Computed values

At the HSE06 + transition-state theory with r²SCAN prefactors level, H_i in low-density a-InGaZnO₄ (ρ = 5.53 g/cm³) (averaged over sites) (remark: a learned potential made the glass; not checked against measurements; only 10 of 32 sites gave a value; in r2SCAN it would probably ionise first at some sites; a larger cell would probably lower r2SCAN's barrier at some sites) shows a log10 rate constant (s⁻¹) at 100 °C for transfer of H from metal to oxygen forming OH, lowest-barrier path, charge state -1 of -0.3, a log10 rate constant (s⁻¹) at 250 °C for transfer of H from metal to oxygen forming OH, lowest-barrier path, charge state -1 of 3.6 and a log10 rate constant (s⁻¹) at 400 °C for transfer of H from metal to oxygen forming OH, lowest-barrier path, charge state -1 of 5.8.